Calculated properties

With r²SCAN on r²SCAN+rVV10 geometries, we obtain for a C atom (in a molecule with no bond to the surface; bonded to H and 2 O) of intact adsorbed HCOOH on non-crystalline SiO2 carrying 4.1 OH per nm² of surface (surface concentration Γ = 0.69 nm⁻²) (remark: one small patch, and a learned potential made the glass; the surface is metastable, as it has a lower form; less sure, as electrons probably drifted into a level that the hole pulls down) a final-state Bader charge of C, including the core-hole charge of 0.56 e and a gain in QTAIM electron population of the adsorbate due to the core hole (exaggerates the charge transfer) of 0.15.